Calculated properties

formula, symmetry, case, theory, theoretical gap between filled and empty levels [eV]
half-Heusler yttrium platinum bismuthide, -, "neutral bismuth vacancy (V_Bi), 24 atoms per supercell", LDA, 0.000
tetragonal GeSi7, P-42m, "arsenic dopant on a germanium site (As_Ge), -2.25% biaxial strain in the (001) plane, 1/4 doping", GFN1-xTB (tight binding), 0.000